{"compound": "(Sc, W) co-doped monoclinic ZrO2 (P21/c) with 12.5% Sc and 6.25% W on the cation sites", "system": "stress-free, Zr26Sc4W2O64 SQS supercell, one configuration", "method": "r²SCAN+rVV10", "remark": "not checked against measurements", "shortest pseudocubic lattice parameter [angstrom]": 5.102, "intermediate pseudocubic lattice parameter [angstrom]": 5.210, "longest pseudocubic lattice constant [angstrom]": 5.260}
{"compound": "amorphous In-Ga-Zn oxide (In:Ga:Zn = 1:3:6)", "system": "Zn atom (neighbours O at 1.90, 1.93 and 2.08 Å; H at 1.68 Å; nearest metal Ga at 3.05 Å; 1.68 Å from the defect) at an O vacancy with one H 4.0 Å away (charge -1; as H on metal; the missing O was bonded to 2 Ga and 2 Zn; the metals nearest to the vacant site are Ga at 1.3 Å, Zn at 1.8 Å, Zn at 2.0 Å, Zn at 3.1 Å and Ga at 3.6 Å)", "method": "HSE06 on r²SCAN geometries", "remark": "such values missed their lab check; a learned potential made the glass; metals trap two of the electrons, and in HSE06 such forms are almost never as stable as charge +1; includes a lasting rearrangement of the glass", "electric quadrupole interaction constant C_Q(⁶⁷Zn) [MHz]": -18.0, "EFG asymmetry parameter η": 0.47}